LAK on r2SCAN geometries predicts that a Ga atom (bonded to 4 O; 3.22 Å from the defect) at an O vacancy holding two H (charge 0; as two H on metals; the missing O was bonded to 2 In and 2 Zn; nearest metals In at 1.9 Å, In at 2.2 Å, Zn at 2.3 Å, Zn at 2.3 Å and Ga at 3.4 Å) in a-InGaZnO$_{4}$ at a low density of 5.24 g/cm³ (remark: such values missed their lab check; a learned potential made the glass) has a nuclear quadrupole coupling constant C_Q of ⁷¹Ga of 26.0 MHz.